DFT results

formula; case; method; remark; result
diamond cubic silicon; Na_i-Zn_Si complex, charge 0, spin 1/2, about Cs symmetry, nucleus: Si with 3 Si at 2.33 to 2.41 Å, 1 Zn at 2.71 Å and 1 Na at 2.77 Å, with the most spin; hybrid DFT (HSE06); probably depends on the cell's size; "Voronoi atomic spin population ρ 0.314 electrons; s-orbital spin population in the atom's PAW sphere 0.014 electrons; l = 1 component of the spin population in the atom's PAW sphere 0.123 electrons; Nd↑ − Nd↓ in the atom's PAW sphere 0.001 electrons"
zinc-blende silicon carbide; point defect Cu_Si, 3C polytype, charge +1, spin 1, about C3v symmetry, nucleus: Si with 4 C at 1.88 to 1.89 Å, 3.06 Å from the atom with the most spin, mean of 3 alike; r²SCAN on HSE06 geometries; -; Voronoi atomic spin population ρ 0.001 electrons
ferroelectric orthorhombic hafnium oxide; point defect W_Hf, charge -1, spin 3/2, about C1 symmetry, nucleus: W with 6 O at 2.07 to 2.23 Å, part of the defect and with the most spin; hybrid DFT (HSE06); the electron may be partly the host's own; "Voronoi atomic spin population ρ 2.236 electrons; s-orbital spin population in the atom's PAW sphere 0.116 electrons; l = 1 component of the spin population in the atom's PAW sphere 0.005 electrons; Nd↑ − Nd↓ in the atom's PAW sphere 2.072 electrons; f-orbital spin population in the atom's PAW sphere 0.002 electrons"